Calculated properties

PBEsol gives the (010) face of brookite TiO$_{2}$ in Pbca, No. 61 (t$_{film}$ = 9.2 Å) an ionization potential of 7.92 eV. In the lab, TiO2 (anatase, I41/amd) shows an ionisation energy of 7.3 eV (valence band maximum relative to vacuum). PBEsol predicts that the (110) face of orthorhombic In$_{4}$HgSe$_{3}$ in Pmn2$_{1}$, No. 31 (t$_{film}$ = 12.0 Å) has an ionization potential of 4.25 eV. HSE06+D3 gives a free-standing 2D crystal of monoclinic ZrS$_{2}$Br$_{2}$ in C2/m, No. 12 (thickness of 2 layers) an ionization potential of 6.78 eV. HSE06 gives the (010) face of orthorhombic MgCd$_{2}$SSe$_{2}$ in Cmc2$_{1}$, No. 36 (t$_{film}$ = 3.6 Å) an ionization potential of 6.42 eV. r2SCAN predicts that a free-standing 2D crystal of Hf$_{2}$ZrS$_{4}$Se$_{2}$ has an ionization potential of 6.29 eV. PBEsol predicts that the (001) surface of Li2TeS3 in P21/c (3.8 Å film) has an ionization potential of 5.85 eV. HSE12s predicts that a free-standing 2D crystal of SrMg$_{2}$I$_{6}$ has an ionization potential of 7.27 eV. HSE06 gives the (101) face of Ruddlesden-Popper Sr$_{3}$Fe$_{2}$O$_{6}$ (t$_{film}$ = 3.7 Å) (remark: not the ground state; doubtful: this k-mesh is coarse for a metal) an ionization potential of 5.45 eV. HSEsol predicts that a free-standing 2D crystal of triclinic PtTeSe$_{4}$ in P$\bar{1}$, No. 2 (thickness of 2 layers) has an ionization potential of 5.52 eV. HISS gives a film with its surfaces parallel to the (110) planes of Pb$_{3}$SnSe$_{4}$ (slab thickness ca. 12 Å, Miller indices {100} in the underlying cubic lattice, Cd substitution at the outermost Sn positions) an ionization potential of 4.51 eV. r2SCAN-L gives the (010) face of Ga2SSeTe in Cc, #9 (6.9 Å thin film) an ionization potential of 5.45 eV. r2SCAN+rVV10 predicts that the (110) face of triclinic SrPS$_{4}$ in P$\bar{1}$, No. 2 (t$_{film}$ = 10.8 Å) has an ionization potential of 6.31 eV.